Calculated properties

## B20 NiSi in P213
DFT (PBE) results
density of states within about 0.2 eV of the Fermi level: 0.346 states/eV per atom

## (110)-oriented MgPb surface in P4/mmm, film thickness 13.1 Å
DFT (PBE) results
density of states within about 0.2 eV of the Fermi level: 0.476 states/eV per atom